Calculated properties

We ran mBJ on tetragonal Cs3Ca2Cl7 (space group I4/mmm, tetragonal) and found that its average electron effective mass is 0.95 m0. We ran PBE on a two-dimensional (2D) nanosheet of CrBi2S2Te2 (+3% biaxial strain in its plane) (remark: doubtful) and found that its electron work function is 4.2 eV.